| compound | space group | system | method | remark | result |
|---|---|---|---|---|---|
| (110) surface of molybdenum with a 2×1 superstructure of oxygen in threefold hollows at half-monolayer coverage | - | surface Mo atom (bonded to 2 O and 10 Mo, and to I of the adsorbate; 1.1 Å below the adsorbate-free surface's top heavy atom) beside intact adsorbed EtI, surface concentration Γ = 0.89 nm⁻² | PBEsol ΔSCF on r2SCAN+rVV10 geometries | its lab check passed, but had no case like this | Mo 3d5/2 binding energy (referenced to the Fermi level, calibrated to one measured line) 228.27 eV; Mo 3d5/2 BE shift from the substrate signal 0.37 eV |
| anatase TiO2(001) hydroxylated to 4.7 terminal OH groups/nm² | - | C atom (in C2F3O2; bonded to 2 O and C) of the adsorbed product of the step OH* + CF3COOH → O2CCF3* + H2O, surface concentration Γ = 0.78 nm⁻² | r2SCAN ΔSCF on r2SCAN+rVV10 geometries | not checked against measurements; the real surface's full reconstruction is left out; the product may have lower forms | initial-state contribution to the C 1s core-level shift relative to C bonded to 2 O and C in gas-phase CF3COOH 0.03 eV |
| gas-phase dissociative ionization e⁻ + SiCpF2 → SiCpF + F⁺ + 2 e⁻ | - | - | B2GP-PLYP-D3(BJ)//ωB97X-D3(BJ) | not checked against measurements | thermochemical onset at 0 K 21.70 eV |
| AlClF on Al/Rh-terminated RhAl(110) | - | - | r2SCAN+rVV10//rev-vdW-DF2 | the same calculation in rev-vdW-DF2 missed its lab check | formation energy relative to Al(s), HCl(g), HF(g) and H2(g) -4.36 eV |
| SiO2 on Si(001) under 1.5% biaxial tension | - | mean line of the regular Si atoms inside the Si in a stack | r2SCAN ΔSCF on HSE06 geometries | one small model of the interface | Si 2p core-level binding energy referenced to the VBM of silicon and calibrated against one experimental peak 99.43 eV |
| CuO(cod) adsorbed on Cu(111) | - | cod: 1,5-cyclooctadiene | optB88-vdW//rev-vdW-DF2 | the same calculation in rev-vdW-DF2 missed its lab check | formation energy relative to Cu(s), CH4(g), H2O(g) and H2(g) 7.72 eV |
| GaInZnO4 | No. 160 | Li at the In position (Li_In), ordered host, 1×10²⁰ defects per cm³ in charge state -2, excluding free-carrier scattering | PBEsol (partly with r2SCAN force constants) + T-matrix and Boltzmann transport | the same calculation in r2SCAN missed its lab check on dopants that give free carriers; the real, disordered material conducts heat much less well; rough, as an atom is too loosely held to be harmonic | average phonon-defect scattering rate at 0.5 THz due to the mass difference only 0.014 ns⁻¹; average phonon-defect scattering rate at 1 THz due to the mass difference only 0.20 ns⁻¹; average phonon-defect scattering rate at 1.5 THz due to the mass difference only 1.0 ns⁻¹; average phonon-defect scattering rate at 2 THz due to the mass difference only 1.9 ns⁻¹; average phonon-defect scattering rate at 3 THz due to the mass difference only 12 ns⁻¹; average phonon-defect scattering rate at 4 THz due to the mass difference only 31 ns⁻¹ |
| scandium-doped wurtzite GaN (50% of cation sites) | - | (0001) film, ε_xx = ε_yy = -2%, single SQS cell (Ga24Sc24N48) | DFT-r2SCAN | not checked against measurements | c-axis longitudinal speed of sound under open-circuit conditions 7.03 km/s |
| thermal ALD of rhodium films on Rh(111) from Rh(CH2CHCH2)(CO)2, with NH3 as the second reactant | - | doses: 10 Pa for 2 s then 100 Pa for 10 s, with 5 s purges | a mean-field microkinetic model on optB88-vdW//rev-vdW-DF2 (worse than guessing on published processes) | this model missed its lab check; the model has no sink for the precursor's carbon, so any that stays limits growth; unlimited, CVD-like growth from an endless supply of gas, with solid C favoured; not yet steady | net GPC (Rh, 200 °C) 0.18 atoms/nm² |
| clean Si(100) surface with the p(2×2) buckled-dimer reconstruction | - | one impact of a neutral 12 eV H atom, incident along the normal, aimed at a point 0.1 Å from the middle of the widest gap between the top atoms, on a line that passes 2.00 Å from Si 1.4 Å below the top and 0.10 Å from Si 2.7 Å below the top, slab at 0 K, depths below the host's highest atom, negative above it | r2SCAN molecular dynamics | one trajectory, not a mean | distance from the impinging particle to its closest neighbor after 7.9 fs of simulation time 1.33 Å; distance from the impinging particle to its closest neighbor after 9.2 fs of simulation time 1.93 Å; distance from the impinging particle to its closest neighbor after 12 fs of simulation time 2.42 Å; distance from the impinging particle to its closest neighbor after 13.4 fs of simulation time 2.41 Å; distance from the impinging particle to its closest neighbor after 14.8 fs of simulation time 2.54 Å; distance from the impinging particle to its closest neighbor after 17.7 fs of simulation time 3.15 Å |
| hydrogenated amorphous silicon carbide (SiC:H) with 42% H (modelled as Si40C44H60) | - | reaction Si-H + HCl → Si-Cl + H2 of one molecule with one Si-H bond, at one 1.48 Å bond picked as typical, with the attacked Si bonded to H at 1.48, C at 1.85, C at 1.87 and C at 1.89 Å, and the leaving H to 1 Si | PBE0-D3(BJ) on r2SCAN+rVV10 geometries | barely checked against measurements; the glass is a bond-switching model; probably about 0.2 eV too low, to judge by coupled cluster on molecules | energy of the activated complex relative to the free gas and the bare glass 1.66 eV; activation energy relative to the molecule's lowest-energy state next to the bond 1.67 eV |
| Ta2N | No. 162 | Cu at the Ta position (Cu_Ta), element-rich limits at μ_i = μ_i(pure element) or where a vacancy formation energy reaches zero, other compounds neglected | PBEsol on r2SCAN geometries | not checked against measurements | Cu impurity formation energy in the Ta-rich limit, referenced to bulk Cu 2.59 eV; Cu impurity formation energy in the N-rich limit, referenced to bulk Cu 1.00 eV |